DFT results

At the BEEF-vdW level, Ta2ReMn (Pmma) shows a density of states within about 0.4 eV of the Fermi level of 0.363 states/eV per atom. According to r2SCAN+D3(BJ), a sheet of rhombohedral Bi2Te3 (R-3m) (2 layers) has a mean electron mass of 0.10 electron masses. According to r²SCAN, a (100) thin film of MoRu<sub>2</sub>Ni (about 8 Å thick ({11-20} on the underlying hexagonal axes)) has a work function of 4.37 eV. According to LDA, aluminium thiophosphate (AlPS<sub>4</sub>) (C2/m, no. 12) has a theoretical band gap of 1.97 eV. At the HSE06 level, CaLaCuTe<sub>3</sub> (P2<sub>1</sub>/m, no. 11) shows a theoretical band gap of 1.14 eV. At the LDA level, N replacing S (site 4 of 4) in Ta<sub>2</sub>CuS<sub>4</sub> (P3m1, no. 156) (1 in 16) (remark: doubtful: it includes the strain energy of another functional's geometry) shows a substitution energy of 1.01 eV. At the LDA level, a (110) slab of Al<sub>2</sub>NP (Pmc2<sub>1</sub>, no. 26) (15.1 Å film) shows an electron affinity of 4.09 eV. According to r²SCAN, MgMnHfSe<sub>4</sub> (Imma, no. 74) has a largest spin moment on one atom of 4.355 μB. At the mTASK level, a (100) slab of La<sub>4</sub>Pd<sub>2</sub>Ag<sub>5</sub> (P2/m, no. 10) (22.1 Å film) shows a work function of 2.76 eV. At the r²SCAN level, V4AuSiB2 (Amm2) shows a lattice constant a of 12.79 Å, a lattice constant b of 2.976 Å, a lattice constant c of 5.153 Å, a density of 7.630 g/cm³, a mean distance to the nearest neighbour of 2.220 Å and a mean distance from Si to its 12 nearest neighbours of 2.758 Å. At the vdW-DF3-opt1 level, a 2D sheet of Ag<sub>2</sub>TcI<sub>6</sub> (R-3, no. 148) (1 layer) (remark: doubtful: it includes the strain energy of another functional's geometry) shows an energy of formation of -0.33 eV per atom. At the r²SCAN level, Ca<sub>6</sub>NbO<sub>8</sub> (Fm-3m, no. 225) shows a lattice constant a of 9.506 Å. According to r2SCAN+SOC, the (10-10) surface of AgAl5 (P-3m1) (5.0 Å film) has a density of states within about 0.2 eV of the Fermi level of 0.409 states/eV per atom. At the AM05 level, Mn replacing Ta (site 2 of 3) in Ta<sub>5</sub>Rh (P4/mmm, no. 123) (1 in 20) (remark: doubtful: it includes the strain energy of another functional's geometry) shows a substitution energy of 0.83 eV. At the HSE12s level, a (11-20) slab of CoAg<sub>2</sub>Cu<sub>3</sub> (P-3m1, no. 164) (8.0 Å film) (remark: doubtful: it includes the strain energy of another functional's geometry) shows a surface energy of 1.02 J/m². At the PBEsol level, a neutral vacancy on the Co sublattice (site 2 of 5) in IrCo<sub>14</sub>Pt (P4/mmm, no. 123) (32-atom cell, from the pure elements) shows a defect formation energy of 2.08 eV. According to LDA, Ti<sub>4</sub>Au<sub>4</sub>Al<sub>3</sub>Tl (P-43m, no. 215) (remark: doubtful: it includes the strain energy of another functional's geometry) has an energy of mixing from TiAuAl and TiAuTl in the F-43m structure of -1.840 meV/atom. According to HSE06, a neutral Cu antisite on the Ni site in NiCuAl<sub>3</sub> (R3m, no. 160) (35-atom cell) has a density of states within about 0.4 eV of the Fermi level of 0.267 states/eV per atom. According to PBEsol+D3(BJ), Sn substituting for Sb (site 3 of 4) in In5Al2Sb7 (Imm2) (1 in 14) (remark: doubtful: it includes the strain energy of another functional's geometry) has a substitution energy of 0.61 eV. According to LDA, neutral C at an interstitial site in AuAgSb (F-43m, no. 216) (24-atom cell, from the pure elements) (remark: doubtful: it includes the strain energy of another functional's geometry) has a defect formation energy of 5.28 eV. At the LDA level, Zn replacing Si (site 2 of 4) in Pd<sub>3</sub>NiSi<sub>4</sub> (Pm, no. 6) (1 in 16) (remark: doubtful: it includes the strain energy of another functional's geometry) shows a substitution energy of 0.09 eV. According to r²SCAN, Cd replacing Ga in ScZnGaO<sub>4</sub> (Imma, no. 74) (1 in 4) has a substitution energy of 3.95 eV. According to HSE06, Pb substituting for Ge (8-fold site) in Ca5Ge3 (I4/mcm) (1 in 12) has a density of states within about 0.4 eV of the Fermi level of 0.377 states/eV per atom. According to PBEsol, a (100) slab of Rb<sub>2</sub>GeClBr<sub>3</sub> (Immm, no. 71) (10.3 Å film) has an electron affinity of 3.20 eV.